DFT results

Task: estimate the DFT-PBEsol result for Ga$_2$Si$_2$O$_7$ (C2/m, No. 12).
Answer: bulk modulus 184 GPa

Task: estimate the DFT (LDA) result for AgCa$_2$Ba (P4/mmm, No. 123).
Answer: volume 32 Å³/atom

Task: estimate the DFT-r2SCAN result for Ga$_3$B$_2$As$_5$ (Imm2, No. 44).
Answer: lowest optical phonon at the zone centre (negative if imaginary) 74.16 cm⁻¹, mean lattice thermal conductivity at 300 K 32.54 W/(m K) and mean lattice thermal conductivity at 300 K with a single isotope of each element 33.37 W/(m K)

When NiB (Cmcm) is measured, the band gap is 0 eV (metallic, no gap).
Task: estimate the DFT-HSE06 result for NiB (C2/m).
Answer: calculated band gap 0.0 eV

Task: estimate the DFT-r2SCAN result for NbZr4Zn3 (P4/mmm).
Answer: density of states within about 0.2 eV of the Fermi level 0.732 states/eV per atom

Q: What does PET-MAD-S 1.6 (machine-learned potential) give for ordered Mg$_{0.4}$Cd$_{0.6}$S$_{0.8}$Se$_{0.2}$ (Imm2, No. 44)?
A: The lowest optical phonon at the zone centre (negative if imaginary) is 40.91 cm⁻¹.

Task: estimate the rev-vdW-DF2 result for Ga$_2$InS$_2$Se (Cm, No. 8).
Answer: hole mass (harmonic mean over directions) 0.673 m_e

Q: What does DFT-r2SCAN give for ordered Sn$_{0.5}$Ge$_{0.5}$ (Cmc2$_1$, No. 36)?
A: The density of states within about 0.2 eV of the Fermi level is 0.470 states/eV per atom, the mean Fermi velocity is 9.077 10⁵ m/s, the Drude plasma energy (mean over directions) is 6.612 eV and the resistivity times mean free path, ρλ (mean over directions) is 12.11 10⁻¹⁶ Ω m².

Task: estimate the HSE12s result for Al$_2$Ni (Cmcm, No. 63).
Answer: calculated band gap 0.0 eV

Q: What does DFT-r2SCAN give for TaZr$_3$C$_2$N$_2$ (R$\bar{3}$m, No. 166) (biaxially strained by +3% in the (0001) plane)?
A: The density of states within about 0.2 eV of the Fermi level is 0.300 states/eV per atom, the energy relative to the unstrained cell is 34.08 meV/atom and the mean in-plane stress, positive in tension is 14.61 GPa.

Task: estimate the PBEsol+U result for MnVCs$_2$F$_6$ (Fm$\bar{3}$m, No. 225).
Answer: Poisson's ratio (Hill average) 0.287, longitudinal speed of sound in a polycrystal 4.723 km/s, transverse speed of sound in a polycrystal 2.580 km/s and elastic Debye temperature 341.3 K

Q: What does DFT-PBEsol give for Al$_3$TaTi$_2$ (P$\bar{3}$m1, No. 164)?
A: The resistivity times mean free path, ρλ (in the basal plane) is 17.24 10⁻¹⁶ Ω m², the resistivity times mean free path, ρλ (along c) is 14.10 10⁻¹⁶ Ω m², the Poisson's ratio (Hill average) is 0.295, the longitudinal speed of sound in a polycrystal is 5.798 km/s, the transverse speed of sound in a polycrystal is 3.123 km/s and the elastic Debye temperature is 411.7 K.

Task: estimate the rev-vdW-DF2 result for CdI2-type silicon disulfide (P$\bar{3}$m1, No. 164) (+0.75% [11$\bar{2}$0] uniaxial strain).
Answer: energy relative to the unstrained cell 0.588 meV/atom and uniaxial stress, positive in tension 1.362 GPa

Q: What does TASK give for AlCdAgS$_3$ (Cm, No. 8)?
A: The mean electron effective mass is 0.27 m_e.

Q: What does DFT-PBEsol give for SnTi$_2$N (R3m, No. 160)?
A: The density of states within about 0.2 eV of the Fermi level is 0.612 states/eV per atom, the mean Fermi velocity is 3.611 10⁵ m/s, the shear modulus (Hill average) is 85.18 GPa, the Young's modulus (Hill average) is 217.1 GPa, the elastic constant C11 is 259.7 GPa and the elastic constant C12 is 102.6 GPa.

Task: estimate the vdW-DF3-opt2 result for ZrGaN$_2$ (C2/m, No. 12).
Answer: volume 11 Å³/atom

Task: estimate the DFT-r2SCAN result for ordered In$_{0.5}$Ga$_{0.5}$P$_{0.5}$Sb$_{0.5}$ (P3m1, No. 156) (using the InGaAsSb cell parameters).
Answer: mean distance to the nearest neighbour 2.613 Å and mean distance from the P site to its 4 nearest neighbours 2.584 Å

Task: estimate the DFT-PBEsol result for ordered Mg$_{0.6}$Hg$_{0.4}$O (R$\bar{3}$m, No. 166) (remark: doubtful).
Answer: hole mass (harmonic mean over directions) 1.014 m_e

Task: estimate the rVV10 result for SnZrS$_2$Te$_2$ (P3m1, No. 156) (+0.75% [11$\bar{2}$0] uniaxial strain).
Answer: volume 28 Å³/atom

Task: estimate the MGGAC result for K2TiTeO6 (Fm-3m) (remark: doubtful).
Answer: hole mass (harmonic mean over directions) 1.296 m_e

Task: estimate the DFT-r2SCAN result for caesium tantalate (R$\bar{3}$, No. 148).
Answer: volume 18 Å³/atom

Q: What does DFT-PBEsol give for NbHf$_2$YO$_8$ (I$\bar{4}$, No. 82) (using the ScHf$_2$NbO$_8$ cell parameters)?
A: The calculated band gap is 3.4 eV.

Q: What does AM05 give for strontium tungstate (P2/c, No. 13)?
A: The energy relative to the I41/a structure is 44.43 meV/atom.

Q: What does DFT-r2SCAN give for ordered Mg$_{0.75}$Zn$_{0.25}$O (I$\bar{4}$2m, No. 121)?
A: The volume is 12 Å³/atom.

Task: estimate the HSEsol result for Ca$_2$PI (R$\bar{3}$m, No. 166).
Answer: calculated band gap 2.3 eV

Task: estimate the DFT-PBEsol result for Ag$_2$MgSiSSe$_3$ (Cm, No. 8).
Answer: mean electron effective mass 0.14 m_e

Q: What does Stillinger-Weber (force field) give for ordered Hg$_{0.5}$Cd$_{0.5}$S$_{0.5}$Se$_{0.5}$ (P6$_3$mc, No. 186) (remark: without LO-TO splitting)?
A: The highest zone-center phonon frequency is 344 cm-1.

Q: What does DFT-HSE06 give for Co$_2$Ba$_2$OSe$_2$F$_2$ (I4/mmm, No. 139)?
A: The net magnetic moment is 0.7 μB/atom.

Experiment gives unstrained MoAl2 (phase not stated) a band gap of 0 eV (metallic, no gap).
Task: estimate the DFT-HSE06 result for MoAl2 (P2/m) (on the lattice of TiAl2).
Answer: calculated band gap 0.0 eV

Q: What does DFT-r2SCAN give for LaCaBa$_2$Sb$_2$ (P$\bar{4}$m2, No. 115) (using the Ba$_2$CaScSb$_2$ cell parameters)?
A: The lowest optical phonon at the zone centre (negative if imaginary) is -25.69 cm⁻¹.

Q: What does DFT-HSE06 give for Al$_2$CaGe$_2$O$_8$ (P$\bar{3}$, No. 147) (using the SrAl$_2$Ge$_2$O$_8$ cell parameters)?
A: The calculated smallest direct gap is 5.553 eV.

Task: estimate the DFT-PBEsol result for Ag$_3$Rb$_2$FrSb$_2$ (R$\bar{3}$m, No. 166).
Answer: bulk modulus 20 GPa